| Compound | Symmetry | Case | Theory | Remark | Fermi level above E_V at which the stable charge state changes between +2 and +1, with -2% biaxial strain in the (001) plane [eV] |
|---|---|---|---|---|---|
| β-Ga2O3 | C2/m | Zn on Ga's site next to interstitial Li, in its lowest form at each charge | HSE06 | the supercell may bias an open shell's anisotropy; a charge isn't stable at this strain; not checked against measurements | 0.512 |